{"compound": "RbSrSi2NH6F22", "space_group": "P1", "method": "DFT-r2SCAN", "bulk elastic modulus [GPa]": 15}
{"compound": "tetragonal Cu₅MgCo₁₂O₂₄", "space_group": "I-4m2", "method": "r2SCAN+U", "bulk elastic modulus [GPa]": 208}